## Mg2CdZnSe2S2 (space group Cm)
PBEsol+D3(BJ) results
remark: doubtful: it includes the strain energy of another functional's geometry
heat of formation: -0.97 eV atom⁻¹

## AgYAl₄ (space group Immm)
PBEsol results
remark: without LO-TO splitting
highest phonon wavenumber at q = 0 (without LO–TO splitting): 336 1/cm

## WRh3 (space group P63/mmc)
optB88-vdW results
D(E) averaged from about 0.4 eV below to about 0.4 eV above E_F: 0.716 states/eV per atom

## V2FeW (space group P4/mmm)
OFR2 results
D(E) averaged from about 0.4 eV below to about 0.4 eV above E_F: 0.836 states/eV per atom
mixing energy relative to VW and VFe in the Pm3̄m structure: 48.86 meV atom⁻¹